Simulation summary

[PET-MAD-S 1.6 (machine-learned potential)] Ga4AlP5 in #119: volume = 20 Å3/atom